When Mn4Pd3Zn (Pmmm) is calculated with r²SCAN, the net magnetic moment μ is 0.0 μB per atom.

We ran r²SCAN+rVV10 on Y2NiSnSe6 (Pbcn) and found that its net magnetic moment μ is 0.0 μB per atom.

We ran r²SCAN+rVV10 on NbWS5 (Pmn21) and found that its net magnetic moment μ is 0.0 μB per atom.

When YScMnNiIr (Cm) is calculated with r²SCAN, the net magnetic moment μ is 0.0 μB per atom.